Task: estimate the LDA result for the (112̄0) surface of BaSbAs (P3m1, No. 156) (7.2 Å film) (remark: doubtful: it includes the strain energy of another functional's geometry).
Answer: surface energy 0.47 J/m²

Task: estimate the HSE06+D3 result for Zn replacing S (3-fold site) in Sb₂AsS₂ (C2/m, No. 12) (12.5% Zn).
Answer: lattice constant a 10.94 Å, lattice constant b 3.964 Å, lattice constant c 12.78 Å, mean distance from the doped site to its 3 nearest neighbours 2.670 Å and change in volume per atom 3.396 %

Task: estimate the PBEsol result for a neutral Si-on-Ru antisite defect (12-fold site) in Zr₄Ru₇Si₆ (Im3̄m, No. 229) (34-atom cell).
Answer: density of states within about 0.4 eV of the Fermi level 0.516 states/eV per atom

Task: estimate the r²SCAN result for Fe replacing Co in ScCoSn₄ (Fmmm, No. 69) (1 in 4) (remark: doubtful: the cells may be in different spin or electronic states, so their differences needn't come from the stated change).
Answer: density of states within about 0.4 eV of the Fermi level 0.491 states/eV per atom

Q: What does r2SCAN+D3(BJ) give for a 2D slab of Ga₂TeSe (P6₃mc, No. 186) (2 layers) (remark: doubtful)?
A: The electron effective mass is 0.16 electron masses.

Task: estimate the MACE-MPA-0 (machine-learned potential) result for K₂AgAuS₂ (Amm2, No. 38) (remark: doubtful: the result may have an error that comes from the set-up or the analysis).
Answer: bulk modulus 4 GPa

Q: What does PBEsol give for Pd₈SbSe₂ (C2/m, No. 12)?
A: The formation energy is -0.28 eV per atom.

Q: What does HISS give for the (1 0 1) surface of BeAg₂I₄ (I4̄2m, No. 121) (16.7 Å film)?
A: The calculated smallest direct gap is 4.218 eV.

Q: What does SG4 give for a (001) film of LaIr4Ge6 (about 9 Å thick (on the ordered crystal's own axes))?
A: The calculated band gap is 0.00 eV.

Task: estimate the LDA (VWN) result for SnGeSSe (P2₁/m, No. 11).
Answer: hole mass (harmonic mean over directions) 0.296 m_e

Task: estimate the PBEsol result for the (001) surface of Ta2RuPt (C2/m) (4.8 Å film).
Answer: work function 4.99 eV

Task: estimate the PBEsol+DMFT result for the (11-20) surface of Ti2FeCoSb2 (R3m) (8.2 Å film).
Answer: calculated band gap 0.00 eV

Task: estimate the PBEsol result for the (010) surface of Ir6Zn5Ge (Cmmm) (19.1 Å film).
Answer: surface energy 2.06 J/m²

Task: estimate the r²SCAN result for N replacing O (next to 2 Al and 1 Pt) in PtAlO₄ (I4₁md, No. 109) (1 in 16).
Answer: lattice constant a 6.305 Å, lattice constant c 5.979 Å, mean distance from the doped site to its 3 nearest neighbours 1.946 Å and change in volume per atom 0.647 %

Q: What does PBEsol give for a neutral Zn-on-Sn antisite defect in ZnSnSiO₅ (Amm2, No. 38) (48-atom cell, from the pure elements)?
A: The formation energy is 2.79 eV.

Q: What does HSE06 give for the (1 0 0) surface of Sc₃Pd₂ (P4/mbm, No. 127) (10.9 Å film) (remark: doubtful: it includes the strain energy of another functional's geometry)?
A: The surface energy is 1.44 J/m².

Task: estimate the PET-MAD-S 1.6 (machine-learned potential) result for the (010) surface of Ta5Ru (Cmmm) (20.5 Å film).
Answer: surface energy 2.90 J/m²

Task: estimate the r²SCAN result for CaBiO₃ (R3, No. 146).
Answer: lattice constant a 5.881 Å and lattice constant c 14.83 Å

Task: estimate the rVV10 result for Mg substituting for Bi (site 2 of 2) in SrBi2O4 (C2/m) (1 in 8).
Answer: net spin moment of the cell 1 μB and largest spin moment on one atom 0.632 μB

Q: What does MACE-MPA-0 (machine-learned potential) give for a neutral Ru vacancy defect (site 2 of 3) in WMoRu₄Ir₂ (Amm2, No. 38) (32-atom cell, from the pure elements)?
A: The formation energy is 2.76 eV.

Q: What does LDA give for the (010) surface of AgSbSe (Pnma) (6.4 Å film)?
A: The ionization energy is 5.15 eV.

Task: estimate the GAM result for InGa₃P₂Sb₂ (P4̄m2, No. 115).
Answer: calculated gap between filled and empty levels 0.000 eV

Task: estimate the HSE03 result for Zn substituting for Al (site 3 of 4) in NbMoCoAl9 (P312) (1 in 27).
Answer: density of states within about 0.4 eV of the Fermi level 0.475 states/eV per atom

Q: What does HSE06 give for Ga replacing Cu in CaCu₂O₃ (Pmmn, No. 59) (1 in 16) (remark: doubtful: it includes the strain energy of another functional's geometry)?
A: The substitution energy is -3.01 eV.

Q: What does HSE03+SOC give for the (001) surface of Au3Cu2 (C2/m) (4.5 Å film) (remark: doubtful: the k-mesh, or the interpolation on it, may be too coarse)?
A: The density of states within about 0.2 eV of the Fermi level is 0.231 states/eV per atom.

Task: estimate the SevenNet-l3i5 (machine-learned potential) result for the (1 0 0) surface of Co₃Pt₂Ni₄ (C2/m, No. 12) (11.4 Å film).
Answer: surface energy 2.67 J/m²

Task: estimate the PBEsol result for the (0 0 1) surface of tolovkite (IrSbS) (P2₁3, No. 198) (9.0 Å film).
Answer: surface energy 1.32 J/m²

Q: What does LDA give for the (112̄0) surface of CsRbO (R3m, No. 160) (8.2 Å film)?
A: The calculated band gap is 0.63 eV.

Task: estimate the MS-B86bl result for Ir substituting for Si in chalcopyrite CdSiAs2 (I-42d) (1 in 8) (remark: doubtful).
Answer: net spin moment of the cell 0.411 μB and largest spin moment on one atom 0.138 μB

Task: estimate the r²SCAN result for a (10-10) film of HfZr2C3 (about 11 Å thick ({211} on the underlying cubic axes), with Ge for the outermost C).
Answer: density of states within about 0.2 eV of the Fermi level 0.240 states/eV per atom

Task: estimate the LDA result for Re replacing Ge in LiNbO3-type ZnGeO₃ (1 in 8).
Answer: net spin moment of the cell 2.926 μB

Task: estimate the r²SCAN result for a neutral Cu-on-Ni antisite defect (next to 6 Cu and 6 Ni) in Ni₅Cu₄ (I4/mmm, No. 139) (27-atom cell).
Answer: density of states within about 0.4 eV of the Fermi level 0.922 states/eV per atom, spin polarisation near the Fermi level -58.43 % and largest spin moment on one atom 0.598 μB